Calculated properties

When tetragonal carbon diselenide (P4_2/mnm) is calculated with MACE-MPA-0+D3(BJ) (machine-learned potential), the formation energy is 0.7 eV/atom.
We ran rVV10 on cubic niobium diselenide (Pa-3) and found that its formation energy is -0.4 eV/atom.
We ran optPBE-vdW on monoclinic ordered GeS0.2Te0.8 (C2/m) (remark: doubtful: it includes the strain energy of another functional's geometry) and found that its formation energy is -0.1 eV/atom.
We ran PET-OMat-S (machine-learned potential) on TiWRu2Si4 (P2/m) and found that its formation energy is -0.4 eV/atom.